[DFT-r2SCAN] BeTe (F-43m), in tension along [111], other stresses relaxed: distance between the Be-Te neighbours that the load stretches most (at 0% tensile strain) = 2.452 Å, distance between the Be-Te neighbours that the load stretches most (at 1% tensile strain) = 2.469 Å, distance between the Be-Te neighbours that the load stretches most (at 2.5% tensile strain) = 2.495 Å, distance between the Be-Te neighbours that the load stretches most (at 5% tensile strain) = 2.545 Å, distance between the Be-Te neighbours that the load stretches most (at 7.5% tensile strain) = 2.605 Å, distance between the Be-Te neighbours that the load stretches most (at 10% tensile strain) = 2.679 Å